Computed values

1. C17H12BrFN2O2 [P-1]: r2SCAN+rVV10 shifted to the HSE06 gap refractive index for 589 nm light polarised at an angle of 42° to the a-axis 1.72, principal refractive index at 589 nm (44° from b) 1.90, refractive index at 589 nm at 39° to the c axis 2.29
2. orthorhombic K1 Li1 Pu2 S4 [No. 63]: r2SCAN shifted to the HSE06 gap index of refraction for a-polarized light (589 nm) 2.48, index of refraction for b-polarized light (589 nm) 2.36, nc(589 nm) 2.48
3. monoclinic Co2 Li1 O4 [No. 10]: r2SCAN+U shifted to the HSE06 gap index of refraction at 589 nm almost perpendicular to the ab-plane 2.33, index of refraction for b-polarized light (589 nm) 2.90, refractive index for 589 nm light polarised at an angle of 4° to the a-axis 2.91
4. triclinic Ca2 La2 Mg1 O12 Ti3 [No. 1]: r2SCAN shifted to the HSE06 gap principal refractive index at 589 nm (38° from b) 2.21, refractive index at 589 nm for light polarized almost perpendicular to the bc plane 2.23, refractive index at 589 nm at 38° to the c axis 2.24
5. ScAlO3 [P21/m]: r2SCAN shifted to the HSE06 gap refractive index for 589 nm light polarised at an angle of 28° to the a-axis 1.76, refractive index at 589 nm at 10° to the c axis 1.79, index of refraction for b-polarized light (589 nm) 1.83
6. rhombohedral As2 Ba1 Th1 [No. 166]: r2SCAN+rVV10 shifted to the HSE06 gap refractive index perpendicular to the c axis at 589 nm 3.43, nc(589 nm) 3.11
7. orthorhombic Ag2 Cl4 Ni1 [No. 65]: r2SCAN+U shifted to the HSE06 gap index of refraction for a-polarized light (589 nm) 1.95, index of refraction for b-polarized light (589 nm) 1.94, nc(589 nm) 1.94
8. monoclinic Na2 Pa1 Sc2 Se6 [No. 12]: r2SCAN+rVV10 shifted to the HSE06 gap RI (λ = 589 nm, ⊥ ab plane) 2.28, index of refraction for b-polarized light (589 nm) 2.49, index of refraction for a-polarized light (589 nm) 2.54
9. monoclinic Mg2 Mn1 S6 Sc2 [No. 12]: r2SCAN shifted to the HSE06 gap index of refraction at 589 nm almost perpendicular to the ab-plane 2.50, refractive index for 589 nm light polarised at an angle of 3° to the a-axis 2.59, index of refraction for b-polarized light (589 nm) 2.64
10. AgCuSO4 [I-4]: r2SCAN shifted to the HSE06 gap refractive index perpendicular to the c axis at 589 nm 1.82, nc(589 nm) 1.88
11. rhombohedral C3 In2 N6 [No. 167]: r2SCAN shifted to the HSE06 gap refractive index perpendicular to the c axis at 589 nm 1.76, nc(589 nm) 2.48
12. Ba2CdZnO2Te2 [P3m1]: r2SCAN+rVV10 shifted to the HSE06 gap refractive index perpendicular to the c axis at 589 nm 2.58, nc(589 nm) 2.32
13. rhombohedral Ca1 Cr1 Li3 N3 [No. 148]: r2SCAN shifted to the HSE06 gap refractive index perpendicular to the c axis at 589 nm 2.69, nc(589 nm) 4.51
14. monoclinic Ag1 Cl8 Fe2 [No. 12]: r2SCAN+U+rVV10 shifted to the HSE06 gap refractive index for 589 nm light polarised at an angle of 47° to the a-axis 2.05, index of refraction for b-polarized light (589 nm) 2.02, refractive index at 589 nm at 38° to the c axis 2.37
15. orthorhombic Cu1 Se3 Tl1 Zr1 [No. 63]: r2SCAN shifted to the HSE06 gap index of refraction for a-polarized light (589 nm) 3.80, index of refraction for b-polarized light (589 nm) 3.29, nc(589 nm) 4.13
16. tetragonal Ba2 Br1 F2 I1 [No. 99]: r2SCAN shifted to the HSE06 gap + SOC refractive index perpendicular to the c axis at 589 nm 1.87, nc(589 nm) 1.85
17. triclinic C₁₂H₈Br₂N₄Ni [No. 2]: r2SCAN+rVV10 shifted to the HSE06 gap refractive index for 589 nm light polarised at an angle of 4° to the a-axis 1.67, n(589 nm, E nearly ⊥ ac) 1.99, index of refraction at 589 nm almost perpendicular to the ab-plane 2.03
18. hexagonal Ba1 I2 [No. 189]: r2SCAN shifted to the HSE06 gap + SOC refractive index perpendicular to the c axis at 589 nm 2.14, nc(589 nm) 2.10
19. monoclinic Cl6 Cs1 Cu1 V1 [No. 5]: r2SCAN+U+rVV10 shifted to the HSE06 gap refractive index at 589 nm at 34° to the c axis 1.72, refractive index for 589 nm light polarised at an angle of 38° to the a-axis 1.88, index of refraction for b-polarized light (589 nm) 1.90
20. orthorhombic Cs1 F6 In1 Mn1 [No. 74]: r2SCAN+U shifted to the HSE06 gap index of refraction for a-polarized light (589 nm) 1.48, index of refraction for b-polarized light (589 nm) 1.47, nc(589 nm) 1.48
21. monoclinic Br8 Ca3 Cu2 [No. 12]: r2SCAN+rVV10 shifted to the HSE06 gap refractive index n at 589 nm for polarisation normal to (100) 1.84, nc(589 nm) 1.88, index of refraction for b-polarized light (589 nm) 1.88
22. tetragonal F1 P1 Sr1 Zn1 [No. 129]: r2SCAN shifted to the HSE06 gap refractive index perpendicular to the c axis at 589 nm 2.83, nc(589 nm) 2.52
23. monoclinic K1 O5 P1 Pu1 [No. 15]: r2SCAN shifted to the HSE06 gap refractive index n at 589 nm for polarisation normal to (100) 1.70, index of refraction for b-polarized light (589 nm) 1.76, nc(589 nm) 2.16
24. tetragonal Ba2 Cl1 Mn1 O7 Si2 [No. 100]: r2SCAN+U shifted to the HSE06 gap refractive index perpendicular to the c axis at 589 nm 1.82, nc(589 nm) 1.77
25. NaYCoWO6 [P21]: r2SCAN+U shifted to the HSE06 gap index of refraction at 589 nm almost perpendicular to the ab-plane 2.15, refractive index for 589 nm light polarised at an angle of 9° to the a-axis 2.19, index of refraction for b-polarized light (589 nm) 2.22
26. monoclinic La1 O6 Pm2 Rb3 [No. 12]: r2SCAN shifted to the HSE06 gap RI (λ = 589 nm, ⊥ ab plane) 1.83, index of refraction for a-polarized light (589 nm) 1.91, index of refraction for b-polarized light (589 nm) 1.91
27. orthorhombic CaZrO3 [Pnma]: r2SCAN shifted to the HSE06 gap index of refraction for a-polarized light (589 nm) 2.03, index of refraction for b-polarized light (589 nm) 2.01, nc(589 nm) 2.03 [lab value: refractive index = 2.06 (orthorhombic perovskite, at 589 nm, greatest principal value), refractive index = 2.05 (orthorhombic perovskite, at 589 nm, least principal value)]
28. monoclinic Rb₂Cr₂O₇ [No. 14]: r2SCAN shifted to the HSE06 gap refractive index for 589 nm light polarised at an angle of 56° to the a-axis 1.86, index of refraction for b-polarized light (589 nm) 1.91, refractive index at 589 nm at 30° to the c axis 1.97 [lab value: Rb2Cr2O7 (phase not stated): refractive index = 1.824 (at 589 nm, greatest principal value)]
29. rhombohedral Ac1 Fr1 Se2 [No. 166]: r2SCAN+rVV10 shifted to the HSE06 gap refractive index perpendicular to the c axis at 589 nm 2.31, nc(589 nm) 2.24
30. tetragonal Ni1 O6 Rh1 Sr2 [No. 87]: r2SCAN+U shifted to the HSE06 gap refractive index perpendicular to the c axis at 589 nm 3.25, nc(589 nm) 3.53
31. Ca5CuO6 [C2/m]: r2SCAN shifted to the HSE06 gap index of refraction for b-polarized light (589 nm) 1.89, refractive index for 589 nm light polarised at an angle of 51° to the a-axis 1.90, refractive index at 589 nm at 34° to the c axis 1.93
32. monoclinic Na3 Np2 S6 Sc1 [No. 12]: r2SCAN shifted to the HSE06 gap RI (λ = 589 nm, ⊥ ab plane) 2.34, index of refraction for a-polarized light (589 nm) 2.92, index of refraction for b-polarized light (589 nm) 2.91